Simulation summary

α-cristobalite SiO2(101) with 4.9 single silanols per nm², O atom (in Cl3H2HfO3Zr; bonded to H and Hf; accepting an H bond from O) of the adsorbed product of the step Hf-O-H* + ZrCl4 → Hf-O-ZrCl3* + HCl (earlier: HfCl4 binds at O-H and loses Cl as HCl, then H2O replaces the grafted group's Cl with OH, releasing HCl (three times)), coverage 0.61 per nm² / r²SCAN ΔSCF on r²SCAN+rVV10 geometries (remark: not checked against measurements; the product may have lower forms) / O 1s core-level shift with respect to O bound to 2 H atoms in gaseous H2O -1.71 eV / initial-state O 1s chemical shift referenced to O bonded to 2 H atoms in the free H2O molecule 0.87 eV / final-state contribution to the O 1s core-level shift relative to O bonded to 2 H in gas-phase H2O -2.58 eV
a-ZrO2/a-Al2O3 stack, O atom (bonded to 2 Al at 1.86 to 1.92 Å and 2 Zr at 2.16 to 2.25 Å; 0.2 Å into the amorphous ZrO2 from the interface) in a stack / PBEsol ΔSCF on HSE06 geometries (remark: atoms' shifts narrowly missed their lab check; one small model of the interface) / O 1s BE shift (reference: mean peak position inside the amorphous ZrO2 film) 1.30 eV / initial-state O 1s CLS (vs. a-ZrO2 interior average) 0.64 eV / core-hole screening contribution to the O 1s shift with respect to the average line in the interior of the amorphous ZrO2 0.66 eV
a-InGaZnO4 cooled at a rate of 3 × 10¹² K/s, O atom (neighbours Ga at 1.90 Å (which has 4 O), Ga at 1.98 Å (5 O), In at 2.20 Å (5 O), In at 2.23 Å (5 O); 2.24 Å from the defect) at an O vacancy (charge +2; the missing O was bonded to 3 In; nearest metals In at 1.9 Å, In at 2.3 Å, In at 2.3 Å, Ga at 3.0 Å and Ga at 3.5 Å) / LAK ΔSCF on r²SCAN geometries (remark: not checked against measurements; a learned potential made the glass; without the cell's charged background, about 0.2 eV higher per unit of positive charge) / O 1s core-level binding energy shift relative to the O average in the defect-free film 0.88 eV
a-HfO2/a-Al2O3 stack, O atom (bonded to 3 Hf at 1.97 to 2.17 Å; 2.1 Å from the defect's centre; 2.2 Å into the amorphous HfO2 from the interface) at an O vacancy (charge 0; 4.1 Å into the amorphous HfO2 from the interface) in a stack / PBEsol ΔSCF on HSE06 geometries (remark: atoms' shifts narrowly missed their lab check; one small model of the interface) / O 1s binding energy shift relative to the average inside the defect-free amorphous HfO2 0.42 eV / initial-state contribution to the O 1s core-level shift relative to the mean line position inside defect-free amorphous HfO2 0.47 eV / ΔBE(O 1s), final-state component, w.r.t. avg. BE inside defect-free a-HfO2 -0.05 eV
HfO2 (amorphous) between the (110) faces of two tungsten electrodes, O atom (bonded to 2 Hf at 2.03 to 2.16 Å and 2 W at 2.17 Å; 1.6 Å into the amorphous HfO2 from the electrode's outer plane) in a stack / PBEsol ΔSCF on r²SCAN geometries (remark: atoms' shifts narrowly missed their lab check; one small model of the interface; the stack has a lower, rebuilt form; the shift's zero is unsure by a few tenths of an eV) / oxygen 1s binding energy minus its average over the amorphous HfO2 region 3 to 5.5 Å away from the metal 0.28 eV / O 1s core-level shift in the initial-state approximation with respect to the mean line in the amorphous HfO2 between 3 and 5.5 Å from the metal 0.79 eV / ΔBE(O 1s) from final-state screening (vs. a-HfO2 average at 3–5.5 Å from the metal) -0.51 eV
amorphous indium gallium zinc oxide with an atomic ratio of In:Ga:Zn = 3:1:1, O atom (neighbours In at 2.05 Å (which has 5 O), In at 2.25 Å (5 O), In at 2.27 Å (5 O), In at 2.32 Å (6 O)), defect-free, melt-quenched sample 1 / HSE06 ΔSCF on r²SCAN geometries (remark: not checked against measurements; a learned potential made the glass) / O 1s core-level binding energy shift relative to the O average in the defect-free film 0.03 eV
amorphous Ga-Zn mixed oxide with a molar Ga-to-Zn ratio of 1:1, O atom (of a hydroxyl; neighbours Ga at 1.87 Å (which has 4 O), Ga at 2.06 Å (5 O); H at 0.972 Å; 0.97 Å from the defect) at interstitial H (charge +1; as a hydroxyl; nearest metals Ga at 2.4 Å, Ga at 2.4 Å, Ga at 2.9 Å, Ga at 3.1 Å and Ga at 3.7 Å) / HSE06 ΔSCF on r²SCAN geometries (remark: a learned potential made the glass; without the cell's charged background, about 0.2 eV higher per unit of positive charge) / O 1s core-level binding energy shift relative to the O average in the defect-free film 1.78 eV
amorphous Ga2O3, O atom (of a hydroxyl; neighbours Ga at 1.92 Å (which has 5 O), Ga at 1.99 Å (6 O); H at 0.972 Å; 0.97 Å from the defect) at interstitial H (charge -1; as a hydroxyl; nearest metals Ga at 2.3 Å, Ga at 2.5 Å, Ga at 2.6 Å, Ga at 2.9 Å and Ga at 3.2 Å) / HSE06 ΔSCF on r²SCAN geometries (remark: a learned potential made the glass; metals trap two of the electrons, and in HSE06 such forms are almost never as stable as charge +1; includes a lasting rearrangement of the glass; without the cell's charged background, about 0.2 eV higher per unit of positive charge) / O 1s core-level binding energy shift relative to the O average in the defect-free film 0.98 eV
α-Al2O3 (R-3c), N on O's site, charge +3, atom: O with 1 N at 1.49 Å and 3 Al at 1.86 to 2.17 Å, 1.5 Å from the defect / HSE06 ΔSCF on r²SCAN geometries (remark: such values missed their lab check) / O 1s XPS chemical shift relative to the defect-free host 3.84 eV
sandwich of non-crystalline Al2O3 between molybdenum (110) slabs enriched in oxygen by 6.2 atoms per nm², O atom (bonded to 3 Al at 1.74 to 1.92 Å; 3.1 Å from the defect's centre; 3.5 Å into the amorphous Al2O3 from the electrode's outer plane) at interstitial N (1.3 Å outside the electrode's outer plane) in a stack / LAK ΔSCF on r²SCAN geometries (remark: atoms' shifts narrowly missed their lab check; one small model of the interface; the stack has a lower, rebuilt form; includes a wider rearrangement of the stack) / change in the same atom's O 1s binding energy on introducing the defect -0.62 eV
amorphous indium gallium zinc oxide with an atomic ratio of In:Ga:Zn = 1:1:2, O atom (neighbours Ga at 1.79 Å (which has 4 O), Zn at 1.86 Å (4 O), Zn at 1.95 Å (3 O); 2.41 Å from the defect) at an O vacancy holding two H (charge 0; as two H on metals; the missing O was bonded to 1 In, 1 Ga and 2 Zn; nearest metals In at 1.9 Å, Zn at 2.4 Å, Zn at 2.4 Å, Ga at 2.7 Å and Zn at 3.4 Å) / LAK ΔSCF on r²SCAN geometries (remark: not checked against measurements; a learned potential made the glass; includes a lasting rearrangement of the glass) / O 1s core-level binding energy shift relative to the O average in the defect-free film 0.25 eV
HZO (Pc), nearest-neighbor H(i)–Mg(Hf) pair, polar orthorhombic phase, Hf and Zr in alternate (001) planes, charge -1, atom: O with 1 H at 0.97 Å, 1 Mg at 2.13 Å, 1 Hf at 2.24 Å and 1 Zr at 2.31 Å, 1.0 Å from the defect / HSE06 ΔSCF on r²SCAN geometries (remark: such values missed their lab check) / O 1s core-level shift relative to the same site in the perfect crystal 1.72 eV / O 1s BE shift referenced to the mean over O sites in the pristine host 1.48 eV
rutile germanium dioxide, nearest-neighbor H(i)–As(Ge) pair, charge 0, atom: O with 2 Ge at 1.82 to 1.84 Å and 1 As at 2.10 Å, 2.1 Å from the defect / r²SCAN ΔSCF (remark: such values missed their lab check) / O 1s XPS chemical shift relative to the defect-free host -0.80 eV / initial-state component of the oxygen 1s XPS chemical shift, referenced to the defect-free host -0.55 eV / ΔE_B(O 1s) due to final-state effects (vs. the pristine host) -0.25 eV
Al2O3/SiO2 (IL)/Si(001), O atom (bonded to 2 Si at 1.62 to 1.64 Å with an angle of 117°; 2.5 Å into the amorphous SiO2 from the Si/SiO2 interface at the channel's lower face) in a stack / PBEsol ΔSCF on HSE06 geometries (remark: atoms' shifts narrowly missed their lab check; one small model of the interface) / O 1s photoelectron peak shift in binding energy, zeroed at the mean line within the amorphous SiO2 film on the channel's upper side 0.10 eV / O 1s core-level shift in the initial-state approximation, relative to the average for atoms inside the amorphous SiO2 covering the top face of the channel 0.18 eV / core-hole relaxation part of the O 1s chemical shift with respect to the interior average of the amorphous SiO2 on the channel's upper surface -0.08 eV
amorphous indium gallium zinc oxide with an atomic ratio of In:Ga:Zn = 5:1:6, O atom (neighbours In at 2.05 Å (which has 5 O), In at 2.15 Å (5 O), In at 2.31 Å (6 O), In at 2.54 Å (6 O); 2.59 Å from the defect) at an O vacancy (charge +2; the missing O was bonded to 3 In and 1 Zn; nearest metals In at 2.4 Å, In at 2.5 Å, Zn at 2.7 Å, In at 2.9 Å and Zn at 3.1 Å) / LAK ΔSCF on r²SCAN geometries (remark: not checked against measurements; a learned potential made the glass; without the cell's charged background, about 0.2 eV higher per unit of positive charge) / O 1s core-level binding energy shift relative to the O average in the defect-free film 0.50 eV
SiO2/Si(001) (model 3), O atom (bonded to 2 Si at 1.62 to 1.64 Å with an angle of 131°; 3.9 Å from the defect's centre; 1.7 Å into the Si from the interface) at a regular Si-Si bond with added H (charge 0; spin moment 1 μB; 0.5 Å into the Si from the interface) in a stack / HSE06 ΔSCF (remark: atoms' shifts narrowly missed their lab check; one small model of the interface; the mean of any spin-split line; the passivant doesn't stay bonded at the defect; the named bond stays whole, and another breaks; includes this model's interface dipole) / O 1s binding energy shift relative to the average inside the defect-free amorphous SiO2 -1.57 eV
amorphous In-Ga-Zn oxide (In:Ga:Zn = 2:1:2), O atom (neighbours In at 2.08 Å (which has 5 O), Ga at 2.11 Å (5 O), In at 2.18 Å (5 O), In at 2.25 Å (6 O)), defect-free, quenched sample 3 / r²SCAN ΔSCF (remark: not checked against measurements; a learned potential made the glass) / O 1s core-level binding energy shift relative to the O average in the defect-free film -0.17 eV
monoclinic HfO2(010) sandwiched between TiN(001) electrodes, O atom (bonded to 3 Hf at 2.06 to 2.25 Å and 1 La at 2.38 Å; bonded to the added La; 4.4 Å into the monoclinic HfO2(010) from the electrode's outer plane) at La on Hf's site (2.8 Å into the monoclinic HfO2(010) from the electrode's outer plane) in a stack / LAK ΔSCF on r²SCAN geometries (remark: atoms' shifts narrowly missed their lab check; one small model of the interface; the stack has a lower, rebuilt form) / change in the same atom's O 1s binding energy on introducing the defect -0.40 eV
pristine RuAl(110), O atom (bonded to C and Si, and to Al of the surface; one of 2 alike) of intact adsorbed Si(OEt)4, surface coverage 1.00 nm⁻² / r²SCAN ΔSCF on r²SCAN+rVV10 geometries (remark: not checked against measurements; at best metastable, as a reacted form is lower) / core-level O 1s binding-energy shift (relative to O bonded to C and Si in gaseous Si(OEt)4, after adding the adsorbate-free surface's work function) -1.32 eV / initial-state part of the O 1s shift (relative to O bonded to C and Si in gaseous Si(OEt)4, after adding the adsorbate-free surface's work function) 1.42 eV / final-state (screening) part of the O 1s shift (relative to O bonded to C and Si in gaseous Si(OEt)4, after adding the adsorbate-free surface's work function) -2.74 eV
amorphous indium gallium zinc oxide with an atomic ratio of In:Ga:Zn = 3:1:2, O atom (neighbours Zn at 1.91 Å (which has 4 O), Zn at 1.92 Å (4 O), In at 2.07 Å (5 O)), defect-free, melt-quenched sample 5 / r²SCAN ΔSCF (remark: not checked against measurements; a learned potential made the glass) / O 1s core-level binding energy shift relative to the O average in the defect-free film -0.36 eV
amorphous Al2O3 on amorphous InGaZn4O7, O atom (bonded to 3 Al at 1.79 to 1.93 Å; 3.6 Å into the amorphous Al2O3 from the interface) in a stack / HSE06 ΔSCF (remark: atoms' shifts narrowly missed their lab check; one small model of the interface; includes this model's interface dipole) / O 1s BE shift (reference: mean peak position inside the amorphous InGaZn4O7 film) 0.68 eV
HfO2 on Ga-terminated GaAs(001), O atom (bonded to 3 Hf at 2.02 to 2.52 Å; 1.5 Å into the amorphous HfO2 from the interface) in a stack / HSE06 ΔSCF (remark: atoms' shifts narrowly missed their lab check; one small model of the interface) / O 1s BE shift (reference: mean peak position inside the amorphous HfO2 film) -0.26 eV
magnesium oxide (Fm-3m), O(i), charge 0, atom: O with 6 Mg at 2.05 to 2.17 Å and 1 O at 2.53 Å, 3.7 Å from the defect / PBEsol ΔSCF on r²SCAN geometries (remark: such values missed their lab check) / O 1s XPS chemical shift relative to the defect-free host -0.22 eV
amorphous In-Ga mixed oxide with a molar In-to-Ga ratio of 2:1, O atom (neighbours Ga at 1.91 Å (which has 4 O), In at 2.15 Å (4 O), In at 2.23 Å (6 O), In at 2.30 Å (5 O); 2.61 Å from the defect) at an O vacancy holding one H (charge -1; as H on metal; the missing O was bonded to 3 In and 1 Ga; nearest metals In at 1.7 Å, Ga at 2.2 Å, In at 2.2 Å, Ga at 2.5 Å and Ga at 3.5 Å) / LAK ΔSCF on r²SCAN geometries (remark: not checked against measurements; a learned potential made the glass; metals trap two of the electrons, and in HSE06 such forms are almost never as stable as charge +1; without the cell's charged background, about 0.2 eV higher per unit of positive charge) / O 1s core-level binding energy shift relative to the O average in the defect-free film 0.18 eV